Calculated properties

formula & system & functional & maximum N-Hf-O angle [deg] \\
\hline
gaseous Hf(NMe2)3(OiPr)⁺ & doublet, cation of: tris(dimethylamido)(isopropoxo)hafnium & ωB97X-D3(BJ) & 118 \\